hybrid DFT (HSE06) predicts that wurtsalt ZnZrN₂ in P3m1 has a calculated least direct gap of 3.96 eV, a calculated band gap with spin-orbit coupling of 3.23 eV, a density of 6.26 g/cm³ and an energy above competing phases of -38 meV/atom. Boltzmann equation in r2SCAN gives Y₄In₂N in I4/mmm (temperature: 300) a mean width of the phonons, as a share of their frequency, in r2SCAN at 300 K of 3.4 % and a share of the lattice thermal conductivity that is tunnelling between modes at 300 K by the Boltzmann equation in r2SCAN of 3.38 %. r2SCAN+rVV10 gives the (0001) surface of Co2PdTe6 in P-31m (no spin) a work function of 5.04 eV. r2SCAN with independent particles and HSE06's gap, where absorption reaches 1 per μm gives Sr3Y2Ge3O12 in Ia-3d a photon energy at which absorption reaches 1 per μm of 5.26 eV.